DFT results

Q: What does PBEsol give for Li₄Mn₄PAs₃ (P4mm)?
A: The maximum atom-resolved spin moment is 2.854 Bohr magnetons.